Relaxed structures from a DFT study of a free-standing (001) film of 6 cation layers cut from monoclinic (P21/c) HfO2; 2×1 cell, bare, doped with 1 Al for Hf and 1 F for O per 53 Å² cell

They can include metastable forms, forms that only their symmetry keeps from distorting, and reference structures, such as a clean host or a free molecule. Many lattices were held, and may come from another functional. Learned potentials proposed many of the starting structures, and made any amorphous part.

A film (1 Al, 1 F, 23 Hf and 47 O atoms), relaxed in r2SCAN+rVV10:
72
Lattice="10.1736 0 0 0 5.1829 0 0 0 29.2" pbc="T T F"
O 4.05 1.553 6.987
O 9.135 1.554 6.983
O 1.273 4.208 7.315
O 6.36 4.207 7.309
Hf 2.824 0.28 7.895
Hf 7.91 0.28 7.891
Hf 0.098 2.812 8.129
Hf 5.185 2.814 8.128
O 1.588 1.583 8.648
O 6.672 1.58 8.649
O 3.61 3.917 9.038
O 8.696 3.917 9.034
O 9.046 1.254 9.549
O 3.959 1.255 9.557
O 0.837 3.57 10.046
O 5.931 3.581 10.037
Hf 2.49 2.412 10.457
Hf 7.578 2.413 10.451
Hf 4.739 4.995 10.834
Hf 9.826 4.997 10.831
O 1.28 0.992 11.231
O 6.358 1.005 11.24
O 3.167 3.914 11.773
O 8.253 3.914 11.771
O 3.614 1.383 12.134
O 8.702 1.382 12.111
O 0.41 4.292 12.703
O 5.507 4.275 12.692
Hf 2.077 0.266 13.069
Hf 7.164 0.268 13.062
Hf 9.386 2.847 13.466
Hf 4.292 2.859 13.481
O 0.873 1.698 13.836
O 5.938 1.678 13.86
O 2.744 3.965 14.42
O 7.828 3.954 14.423
O 8.292 1.302 14.705
O 3.197 1.318 14.761
O 10.153 3.545 15.323
O 5.095 3.611 15.313
Hf 1.625 2.394 15.708
Hf 6.747 2.428 15.676
Hf 3.861 5.005 16.095
Hf 8.958 5.001 16.088
O 0.463 0.94 16.476
O 5.47 1.068 16.523
O 2.358 3.869 17.01
O 7.401 3.91 17.047
O 7.867 1.368 17.296
O 2.757 1.304 17.459
O 4.692 4.244 17.929
O 9.758 4.223 17.897
Hf 6.311 0.306 18.302
Hf 1.207 0.149 18.374
Hf 3.538 2.811 18.662
Hf 8.55 2.826 18.71
O 10.134 1.573 19.097
O 5.024 1.575 19.243
O 1.853 3.606 19.49
O 6.939 3.97 19.611
O 7.459 1.357 19.894
O 2.091 0.791 20.375
O 9.315 3.605 20.528
O 4.156 3.599 20.669
Hf 5.956 2.635 20.929
Al 2.563 4.353 20.998
Hf 0.571 2.175 21.059
Hf 8.054 5.029 21.289
F 6.17 0.949 22.016
O 9.51 0.967 21.998
O 1.653 3.424 22.119
O 6.993 3.65 22.217

A film (1 Al, 1 F, 23 Hf and 47 O atoms), relaxed in r2SCAN+rVV10:
72
Lattice="10.1736 0 0 0 5.1829 0 0 0 29.4" pbc="T T F"
O 4.031 1.502 6.993
O 9.117 1.502 6.991
O 1.257 4.155 7.314
O 6.343 4.155 7.319
Hf 2.805 0.228 7.899
Hf 7.892 0.229 7.899
Hf 0.081 2.763 8.132
Hf 5.167 2.762 8.135
O 1.566 1.527 8.656
O 6.654 1.528 8.657
O 3.593 3.866 9.041
O 8.68 3.867 9.042
O 3.939 1.204 9.561
O 9.027 1.205 9.56
O 0.828 3.531 10.039
O 5.91 3.524 10.048
Hf 2.471 2.362 10.46
Hf 7.558 2.359 10.462
Hf 4.72 4.944 10.839
Hf 9.809 4.944 10.835
O 6.341 0.948 11.243
O 1.251 0.956 11.247
O 3.149 3.861 11.777
O 8.236 3.862 11.778
O 3.594 1.327 12.131
O 8.681 1.33 12.131
O 0.404 4.221 12.688
O 5.485 4.23 12.703
Hf 2.054 0.218 13.073
Hf 7.145 0.215 13.074
Hf 4.282 2.798 13.477
Hf 9.358 2.809 13.477
O 0.827 1.627 13.866
O 5.933 1.634 13.856
O 2.727 3.905 14.423
O 7.81 3.912 14.432
O 3.173 1.258 14.74
O 8.268 1.269 14.746
O 5.058 3.512 15.322
O 10.17 3.577 15.293
Hf 6.705 2.346 15.712
Hf 1.629 2.387 15.687
Hf 3.851 4.942 16.098
Hf 8.939 4.963 16.094
O 5.503 0.917 16.489
O 0.368 1.026 16.536
O 2.287 3.861 17.034
O 7.414 3.86 17.029
O 2.744 1.308 17.374
O 7.816 1.323 17.404
O 4.657 4.151 17.894
O 9.767 4.172 17.893
Hf 1.18 0.246 18.314
Hf 6.293 0.126 18.359
Hf 3.465 2.768 18.726
Hf 8.455 2.854 18.732
O 5.003 1.448 19.162
O 9.959 1.458 19.307
O 6.852 3.707 19.541
O 1.987 4.006 19.571
O 7.498 1.16 20.126
O 2.259 1.407 20.069
O 4.324 3.551 20.535
O 9.43 3.961 20.474
Al 9.081 0.502 20.69
Hf 5.851 2.266 20.993
Hf 0.825 2.776 21.054
Hf 3.182 5.044 21.184
O 4.637 0.981 21.891
O 9.986 1.345 21.901
O 1.929 3.933 22.21
F 6.816 3.123 22.409

A film (1 Al, 1 F, 23 Hf and 47 O atoms), relaxed in r2SCAN+rVV10:
72
Lattice="10.1736 0 0 0 5.1829 0 0 0 29.5" pbc="T T F"
O 4.026 1.454 6.976
O 9.115 1.454 6.982
O 1.256 4.106 7.29
O 6.347 4.105 7.295
Hf 2.799 0.182 7.882
Hf 7.889 0.181 7.887
Hf 0.08 2.719 8.117
Hf 5.166 2.716 8.114
O 1.558 1.477 8.646
O 6.648 1.478 8.643
O 3.594 3.823 9.02
O 8.68 3.821 9.03
O 3.934 1.162 9.545
O 9.021 1.16 9.554
O 0.833 3.496 10.016
O 5.913 3.483 10.021
Hf 2.465 2.315 10.446
Hf 7.551 2.312 10.452
Hf 4.72 4.899 10.816
Hf 9.803 4.894 10.823
O 1.236 0.92 11.245
O 6.339 0.903 11.232
O 3.152 3.814 11.756
O 8.236 3.811 11.768
O 3.588 1.275 12.116
O 8.676 1.276 12.133
O 0.413 4.15 12.665
O 5.493 4.176 12.665
Hf 2.047 0.168 13.057
Hf 7.14 0.166 13.07
Hf 4.288 2.754 13.452
Hf 9.36 2.757 13.471
O 5.943 1.596 13.834
O 0.801 1.544 13.882
O 2.724 3.851 14.401
O 7.821 3.861 14.427
O 3.159 1.208 14.725
O 8.267 1.216 14.767
O 0.01 3.539 15.281
O 5.089 3.518 15.252
Hf 1.615 2.31 15.695
Hf 6.721 2.337 15.695
Hf 3.818 4.872 16.055
Hf 8.973 4.916 16.115
O 5.438 0.94 16.421
O 0.362 0.987 16.597
O 2.339 3.746 17.011
O 7.418 3.843 17.035
O 2.733 1.193 17.388
O 7.784 1.365 17.443
O 4.748 3.998 17.797
O 9.827 4.092 17.885
Hf 6.265 0.119 18.186
Hf 1.129 0.212 18.42
Hf 3.492 2.686 18.655
Hf 8.495 2.907 18.867
O 4.972 1.291 19.186
O 9.918 1.429 19.37
O 2.122 3.929 19.542
O 7.404 4.473 19.594
O 2.31 1.294 20.065
O 7.321 1.866 20.418
O 4.568 3.43 20.45
O 9.668 3.848 20.514
Al 5.554 1.973 20.773
Hf 8.64 0.342 21.097
Hf 0.976 2.62 21.083
Hf 3.366 4.898 21.127
O 4.7 0.93 21.86
O 10.082 1.31 22.045
O 2.137 3.798 22.18
F 7.588 4.849 22.524

A film (1 Al, 1 F, 23 Hf and 47 O atoms), relaxed in r2SCAN+rVV10:
72
Lattice="10.1736 0 0 0 5.1829 0 0 0 29.1" pbc="T T F"
O 4.044 1.481 6.982
O 9.132 1.48 6.98
O 1.267 4.134 7.311
O 6.352 4.136 7.311
Hf 2.819 0.206 7.889
Hf 7.906 0.206 7.887
Hf 0.092 2.738 8.126
Hf 5.178 2.739 8.126
O 1.583 1.508 8.644
O 6.672 1.511 8.639
O 3.602 3.844 9.034
O 8.689 3.842 9.032
O 9.042 1.178 9.547
O 3.954 1.181 9.551
O 0.831 3.496 10.042
O 5.917 3.495 10.043
Hf 7.573 2.338 10.447
Hf 2.483 2.336 10.452
Hf 4.732 4.922 10.829
Hf 9.819 4.921 10.83
O 1.272 0.917 11.228
O 6.362 0.916 11.22
O 3.157 3.839 11.77
O 8.245 3.838 11.769
O 3.608 1.31 12.124
O 8.697 1.307 12.114
O 0.407 4.21 12.7
O 5.485 4.225 12.699
Hf 2.074 0.188 13.063
Hf 7.155 0.197 13.057
Hf 4.283 2.788 13.473
Hf 9.377 2.776 13.467
O 0.855 1.607 13.838
O 5.956 1.641 13.821
O 2.733 3.892 14.422
O 7.817 3.888 14.414
O 3.197 1.246 14.743
O 8.284 1.235 14.725
O 5.073 3.512 15.315
O 10.133 3.463 15.328
Hf 1.62 2.298 15.697
Hf 6.736 2.361 15.666
Hf 3.861 4.936 16.095
Hf 8.946 4.933 16.089
O 5.514 0.935 16.434
O 0.452 0.85 16.482
O 2.277 3.803 16.995
O 7.422 3.836 17.029
O 2.674 1.233 17.446
O 7.856 1.317 17.377
O 4.641 4.22 17.902
O 9.817 4.204 17.904
Al 1.26 5.123 17.92
Hf 6.22 0.279 18.31
Hf 3.339 2.836 18.727
Hf 8.507 2.877 18.659
F 0.051 1.65 19.073
O 5.043 1.695 19.098
O 2.006 4.345 19.43
O 7.065 4.035 19.553
O 7.411 1.389 20.072
O 2.372 1.691 20.293
O 9.418 3.68 20.437
O 4.319 3.742 20.478
Hf 5.816 2.518 20.986
Hf 0.749 2.567 21.107
Hf 3.086 5.128 21.135
Hf 8.206 5.029 21.205
O 4.691 1.111 21.801
O 9.733 1.123 21.814
O 6.982 3.78 22.12
O 1.82 3.936 22.115

A film (1 Al, 1 F, 23 Hf and 47 O atoms), relaxed in r2SCAN+rVV10:
72
Lattice="10.1736 0 0 0 5.1829 0 0 0 29.2" pbc="T T F"
O 4.06 1.565 7.009
O 9.146 1.563 7.004
O 1.295 4.214 7.316
O 6.375 4.216 7.319
Hf 2.833 0.291 7.914
Hf 7.917 0.293 7.91
Hf 0.114 2.829 8.138
Hf 5.196 2.831 8.144
O 1.591 1.586 8.673
O 6.674 1.587 8.675
O 8.715 3.934 9.04
O 3.625 3.933 9.053
O 3.964 1.272 9.583
O 9.049 1.272 9.577
O 0.864 3.603 10.04
O 5.95 3.609 10.047
Hf 2.496 2.426 10.478
Hf 7.582 2.427 10.473
Hf 9.836 5.006 10.842
Hf 4.752 5.012 10.853
O 1.274 1.027 11.267
O 6.354 1.039 11.281
O 3.183 3.929 11.788
O 8.275 3.92 11.768
O 3.62 1.396 12.16
O 8.704 1.377 12.154
O 0.447 4.268 12.689
O 5.52 4.29 12.71
Hf 2.089 0.27 13.087
Hf 7.155 0.301 13.109
Hf 4.308 2.874 13.504
Hf 9.402 2.856 13.466
O 0.862 1.665 13.887
O 5.948 1.706 13.922
O 2.748 3.972 14.445
O 7.874 3.966 14.385
O 3.213 1.33 14.783
O 8.28 1.347 14.793
O 0.021 3.589 15.303
O 5.09 3.649 15.323
Hf 1.645 2.409 15.717
Hf 6.756 2.516 15.757
Hf 3.889 5.04 16.135
Hf 8.99 5.007 16.064
O 0.444 0.984 16.524
O 5.486 1.132 16.583
O 7.288 4.218 16.846
O 2.37 3.882 17.045
O 2.743 1.321 17.449
O 7.866 1.652 17.54
O 9.708 4.143 17.883
O 4.73 4.243 17.959
Hf 1.159 0.165 18.349
Hf 6.385 0.287 18.279
Hf 3.509 2.824 18.677
Al 8.849 2.78 18.671
O 10.082 1.549 19.135
O 5.032 1.555 19.193
F 7.236 3.615 19.284
O 1.954 3.822 19.593
O 2.191 1.117 20.184
O 7.155 0.821 20.272
O 9.394 3.532 20.4
O 4.32 3.505 20.581
Hf 0.667 2.252 21.023
Hf 5.665 2.087 21.102
Hf 2.986 4.757 21.297
Hf 8.243 4.757 21.361
O 9.683 0.892 21.939
O 4.447 0.843 22.005
O 6.942 3.405 22.032
O 1.731 3.524 22.196

A film (1 Al, 1 F, 23 Hf and 47 O atoms), relaxed in r2SCAN+rVV10:
72
Lattice="10.1736 0 0 0 5.1829 0 0 0 29.2" pbc="T T F"
O 4.069 1.562 6.996
O 9.156 1.559 6.999
O 1.302 4.211 7.309
O 6.384 4.213 7.311
Hf 2.843 0.288 7.902
Hf 7.927 0.289 7.904
Hf 0.123 2.825 8.132
Hf 5.206 2.826 8.133
O 1.601 1.583 8.664
O 6.684 1.583 8.666
O 3.635 3.929 9.041
O 8.724 3.929 9.034
O 3.976 1.269 9.567
O 9.059 1.266 9.573
O 0.872 3.597 10.036
O 5.96 3.605 10.037
Hf 2.507 2.421 10.467
Hf 7.592 2.424 10.466
Hf 4.764 5.011 10.839
Hf 9.846 5.001 10.838
O 1.285 1.021 11.259
O 6.366 1.036 11.271
O 3.195 3.927 11.775
O 8.286 3.915 11.762
O 3.633 1.393 12.14
O 8.714 1.373 12.155
O 0.456 4.265 12.689
O 5.532 4.289 12.696
Hf 2.105 0.262 13.074
Hf 7.162 0.3 13.104
Hf 4.324 2.868 13.487
Hf 9.407 2.855 13.464
O 0.871 1.659 13.878
O 5.963 1.704 13.915
O 2.761 3.961 14.431
O 7.889 3.972 14.377
O 3.228 1.324 14.748
O 8.289 1.354 14.806
O 0.025 3.577 15.313
O 5.109 3.647 15.302
Hf 1.659 2.398 15.687
Hf 6.764 2.516 15.773
Hf 8.992 5.006 16.055
Hf 3.943 5.058 16.113
O 0.46 0.972 16.512
O 5.499 1.136 16.574
O 7.306 4.224 16.845
O 2.361 3.912 17.024
O 2.76 1.341 17.389
O 7.848 1.683 17.593
O 9.715 4.175 17.912
O 4.719 4.25 17.932
Hf 1.248 0.061 18.256
Hf 6.404 0.289 18.366
Hf 3.545 2.812 18.653
Al 8.65 2.941 18.698
F 10.064 1.586 18.971
O 4.977 1.519 19.228
O 7.253 3.877 19.394
O 1.919 3.72 19.564
O 2.096 1.03 20.054
O 7.139 1.024 20.347
O 9.383 3.347 20.404
O 4.292 3.549 20.543
Hf 0.694 2.221 21.032
Hf 5.619 2.136 21.142
Hf 8.105 4.658 21.19
Hf 2.936 4.748 21.274
O 9.731 0.739 21.706
O 4.32 0.879 21.98
O 6.833 3.467 22.113
O 1.766 3.436 22.204

A film (1 Al, 1 F, 23 Hf and 47 O atoms), relaxed in r2SCAN+rVV10:
72
Lattice="10.1736 0 0 0 5.1829 0 0 0 29.2" pbc="T T F"
O 4.031 1.581 7.018
O 9.119 1.582 7.041
O 6.384 4.208 7.337
O 1.236 4.254 7.338
Hf 2.774 0.334 7.918
Hf 7.902 0.299 7.942
Hf 5.177 2.839 8.145
Hf 0.081 2.852 8.177
O 1.565 1.631 8.721
O 6.629 1.566 8.716
O 3.651 4.003 8.987
O 8.672 3.94 9.09
O 3.922 1.339 9.615
O 9.018 1.282 9.612
O 0.826 3.633 10.062
O 5.896 3.578 10.092
Hf 7.535 2.407 10.509
Hf 2.465 2.485 10.566
Hf 4.705 5.047 10.767
Hf 9.818 5.023 10.882
O 6.347 0.952 11.308
O 1.234 1.067 11.306
O 3.086 4.189 11.596
O 8.228 3.908 11.814
O 8.663 1.366 12.178
O 3.569 1.638 12.289
O 0.428 4.25 12.713
F 5.427 4.195 12.742
Hf 2.144 0.214 13.066
Hf 7.17 0.252 13.116
Hf 9.417 2.823 13.493
Al 4.243 2.49 13.832
O 0.846 1.604 13.881
O 5.863 1.585 13.861
O 2.824 3.774 14.333
O 7.806 3.89 14.437
O 8.256 1.233 14.745
O 3.219 1.18 14.775
O 5.046 3.407 15.281
O 10.161 3.508 15.341
Hf 1.633 2.321 15.683
Hf 6.715 2.315 15.696
Hf 3.877 4.844 16.069
Hf 8.931 4.918 16.117
O 5.531 0.846 16.459
O 0.412 0.909 16.481
O 2.314 3.804 17.013
O 7.401 3.781 17.045
O 2.76 1.261 17.39
O 7.846 1.251 17.403
O 4.668 4.134 17.908
O 9.738 4.176 17.935
Hf 1.196 0.18 18.327
Hf 6.271 0.16 18.333
Hf 3.438 2.745 18.705
Hf 8.529 2.755 18.715
O 0.001 1.591 19.131
O 5.078 1.573 19.126
O 1.975 3.912 19.596
O 7.056 3.906 19.614
O 2.317 1.249 20.127
O 7.403 1.246 20.134
O 4.348 3.587 20.506
O 9.429 3.585 20.521
Hf 0.741 2.349 21.038
Hf 5.83 2.351 21.037
Hf 3.108 4.885 21.264
Hf 8.19 4.886 21.276
O 4.652 0.96 21.855
O 9.739 0.959 21.859
O 1.883 3.614 22.171
O 6.962 3.612 22.182

A film (1 Al, 1 F, 23 Hf and 47 O atoms), relaxed in r2SCAN+rVV10:
72
Lattice="10.1736 0 0 0 5.1829 0 0 0 29.2" pbc="T T F"
O 4.059 1.433 7.021
O 9.132 1.438 7.028
O 1.272 4.09 7.339
O 6.377 4.083 7.34
Hf 2.823 0.163 7.919
Hf 7.91 0.163 7.938
Hf 0.097 2.7 8.163
Hf 5.192 2.698 8.159
O 1.58 1.459 8.686
O 6.667 1.453 8.707
O 3.629 3.812 9.036
O 8.699 3.802 9.075
O 3.955 1.149 9.597
O 9.048 1.143 9.601
O 0.842 3.462 10.071
O 5.944 3.476 10.074
Hf 2.47 2.281 10.492
Hf 7.587 2.308 10.5
Hf 4.75 4.888 10.851
Hf 9.836 4.885 10.878
O 1.286 0.872 11.3
O 6.35 0.916 11.301
O 3.207 3.789 11.743
O 8.251 3.812 11.814
O 3.607 1.247 12.186
O 8.704 1.271 12.174
O 0.423 4.154 12.721
O 5.489 4.194 12.761
Hf 7.153 0.179 13.116
Hf 2.093 0.103 13.164
Hf 4.289 2.715 13.437
Hf 9.413 2.736 13.517
O 0.867 1.539 13.902
O 5.977 1.654 13.912
O 2.687 3.615 14.264
O 7.839 3.871 14.459
O 8.289 1.229 14.785
O 3.215 0.999 14.891
O 0.029 3.505 15.34
F 5.046 3.58 15.372
Hf 6.788 2.342 15.733
Hf 1.748 2.382 15.691
Hf 9.025 4.937 16.11
Al 3.858 0.099 16.438
O 0.458 0.979 16.504
O 5.471 1.023 16.486
O 2.464 3.991 16.929
O 7.433 3.869 17.046
O 7.866 1.346 17.39
O 2.826 1.394 17.419
O 9.794 4.238 17.942
O 4.684 4.356 17.869
Hf 1.227 0.278 18.325
Hf 6.312 0.29 18.337
Hf 3.513 2.934 18.657
Hf 8.555 2.85 18.727
O 0.01 1.666 19.141
O 5.143 1.744 19.113
O 2.007 3.99 19.569
O 7.097 4.033 19.611
O 2.337 1.334 20.121
O 7.44 1.371 20.142
O 4.401 3.745 20.473
O 9.464 3.689 20.52
Hf 0.784 2.451 21.028
Hf 5.862 2.485 21.031
Hf 3.144 5.01 21.26
Hf 8.237 5.004 21.274
O 4.675 1.1 21.847
O 9.781 1.07 21.868
O 1.925 3.723 22.154
O 6.996 3.744 22.179

A film (1 Al, 1 F, 23 Hf and 47 O atoms), relaxed in r2SCAN+rVV10:
72
Lattice="10.1736 0 0 0 5.1829 0 0 0 29.2" pbc="T T F"
O 4.047 1.441 6.996
O 9.133 1.436 7.007
O 1.275 4.086 7.309
O 6.383 4.083 7.295
Hf 2.814 0.17 7.895
Hf 7.905 0.164 7.91
Hf 0.1 2.702 8.138
Hf 5.19 2.711 8.122
O 1.567 1.45 8.682
O 6.655 1.453 8.673
O 3.636 3.834 9.009
O 8.703 3.803 9.048
O 9.034 1.141 9.582
O 3.946 1.174 9.576
O 0.848 3.469 10.039
O 5.955 3.5 10.016
Hf 2.46 2.273 10.492
Hf 7.573 2.31 10.466
Hf 4.745 4.897 10.807
Hf 9.822 4.872 10.848
O 1.257 0.874 11.295
O 6.337 0.935 11.276
O 3.201 3.805 11.715
O 8.242 3.8 11.789
O 3.585 1.244 12.179
O 8.695 1.257 12.156
O 0.416 4.099 12.677
O 5.519 4.168 12.665
Hf 2.086 0.057 13.117
Hf 7.149 0.171 13.084
Hf 4.321 2.752 13.431
Hf 9.385 2.716 13.5
O 0.815 1.45 13.912
O 5.938 1.593 13.887
O 2.616 3.537 14.213
O 7.839 3.862 14.431
O 8.242 1.23 14.779
O 3.187 0.883 14.89
O 0.025 3.496 15.321
O 5.003 3.585 15.288
Hf 1.703 2.275 15.605
Hf 6.672 2.396 15.69
Hf 8.975 4.92 16.071
Al 4.153 4.976 16.071
O 0.36 0.989 16.504
O 5.457 0.984 16.477
F 2.416 4.143 16.723
O 7.39 3.9 17.04
O 7.789 1.379 17.43
O 2.584 1.645 17.47
O 4.599 4.297 17.806
O 9.782 4.236 17.92
Hf 6.245 0.281 18.312
Hf 1.121 0.417 18.339
Hf 3.524 2.905 18.75
Hf 8.488 2.895 18.712
O 5.067 1.671 19.194
O 10.078 1.684 19.234
O 2.062 4.146 19.466
O 7.038 4.051 19.615
O 7.397 1.412 20.182
O 2.276 1.464 20.192
O 4.395 3.77 20.52
O 9.443 3.783 20.506
Hf 0.69 2.503 21.088
Hf 5.847 2.509 21.087
Hf 3.12 5.083 21.228
Hf 8.199 5.061 21.293
O 4.637 1.142 21.898
O 9.697 1.149 21.953
O 1.857 3.841 22.11
O 6.981 3.787 22.204
